r²SCAN+rVV10 predicts that Bi₄In₃Mg₄ [Immm] has a centroid of the occupied Bi 6p PDOS (E_F = 0) of -2.98 eV.

r²SCAN gives NiLuP [P6₃/mmc] a centroid of the occupied P 3p PDOS (E_F = 0) of -4.20 eV.

r²SCAN+rVV10 gives Pu₂PdKSe₄ [Cmcm] a centroid of the occupied Pu 5f PDOS (E_F = 0) of -0.99 eV, a per-atom electron population of the occupied Se(4p) states of 4.5 and a centroid of the occupied Se 4p PDOS (E_F = 0) of -2.96 eV.

r²SCAN gives Zr₆C₄As [Cmcm] a centroid of the occupied As 4p PDOS (E_F = 0) of -3.90 eV.

r²SCAN+rVV10 predicts that SiBiP [Cc] has a centroid of the occupied P 3p PDOS (E_F = 0) of -3.80 eV.

r²SCAN+rVV10 gives La₄SrAs₅ [Immm] a centroid of the occupied As 4p PDOS (E_F = 0) of -1.08 eV.

r²SCAN gives Y₄C₂SbS [P-6m2] a centroid of the occupied Sb 5p PDOS (E_F = 0) of -2.45 eV, a per-atom electron population of the occupied S(3p) states of 4.8 and a centroid of the occupied S 3p PDOS (E_F = 0) of -3.99 eV.

r²SCAN+rVV10 gives Pu₂MnK₃S₆ [C2/m] a centroid of the occupied Pu 5f PDOS (E_F = 0) of -1.46 eV, a per-atom electron population of the occupied S(3p) states of 4.8 and a centroid of the occupied S 3p PDOS (E_F = 0) of -2.82 eV.

r²SCAN+rVV10 gives SnBa₃As₃ [Pnma] a centroid of the occupied As 4s PDOS (E_F = 0) of -10.52 eV, a per-atom electron population of the occupied As(4p) states of 4.5 and a centroid of the occupied As 4p PDOS (E_F = 0) of -2.35 eV.

r²SCAN+rVV10 gives CuLa₂Se₄ [P2₁/m] a centroid of the occupied Se 4p PDOS (E_F = 0) of -3.32 eV.

r²SCAN+rVV10 gives Sn₃AuSe₂ [I4/mmm] a centroid of the occupied Se 4p PDOS (E_F = 0) of -3.77 eV.

r²SCAN+U+rVV10 predicts that Cu2AsCl6 [C2/c] has a centroid of the occupied Cl 3p PDOS (E_F = 0) of -3.23 eV.

r²SCAN+rVV10 gives Tl2PdSe2 [Pbam] a centroid of the occupied Se 4p PDOS (E_F = 0) of -3.08 eV.

r²SCAN+rVV10 predicts that La₅CTe₄ [I4] has a centroid of the occupied Te 5s PDOS (E_F = 0) of -12.01 eV, a per-atom electron population of the occupied Te(5p) states of 4.4 and a centroid of the occupied Te 5p PDOS (E_F = 0) of -3.75 eV.

r²SCAN gives NiMnLaC₂ [I-4m2] a centroid of the occupied Ni 3d PDOS (E_F = 0) of -3.20 eV, a per-atom electron population of the occupied C(2p) states of 3.3 and a centroid of the occupied C 2p PDOS (E_F = 0) of -4.33 eV.

r²SCAN+rVV10 predicts that Bi₂La₆Te₃Se [C2/m] has a centroid of the occupied Se 4p PDOS (E_F = 0) of -4.46 eV.

r²SCAN+rVV10 predicts that Ac₃GeSe₂ [Immm] has a centroid of the occupied Ge 4p PDOS (E_F = 0) of -1.55 eV, a per-atom electron population of the occupied Se(4p) states of 4.5 and a centroid of the occupied Se 4p PDOS (E_F = 0) of -4.22 eV.

r²SCAN+rVV10 gives InMnSr₂Se₅ [Cmc2₁] a centroid of the occupied Se 4p PDOS (E_F = 0) of -2.29 eV.

r²SCAN+rVV10 predicts that BiIn₂Mg [P4/mmm] has a centroid of the occupied Bi 6p PDOS (E_F = 0) of -2.80 eV.

r²SCAN+rVV10 predicts that SnCrSe₄ [C2/m] has a centroid of the occupied Se 4p PDOS (E_F = 0) of -2.32 eV.

r²SCAN gives lacunar spinel Ta₄GaSe₈ a centroid of the occupied Se 4p PDOS (E_F = 0) of -4.09 eV.

r²SCAN+rVV10 gives SnAuSe₂ [R-3m] a centroid of the occupied Se 4p PDOS (E_F = 0) of -3.67 eV.

r²SCAN gives GaHf₄C₂Te [P-6m2] a centroid of the occupied C 2p PDOS (E_F = 0) of -3.69 eV, a per-atom electron population of the occupied Te(5s) states of 1.6, a centroid of the occupied Te 5s PDOS (E_F = 0) of -12.79 eV, a per-atom electron population of the occupied Te(5p) states of 4.3 and a centroid of the occupied Te 5p PDOS (E_F = 0) of -4.47 eV.

r²SCAN predicts that Chevrel-phase Mo₆TlS₈ has a centroid of the occupied S 3p PDOS (E_F = 0) of -3.68 eV.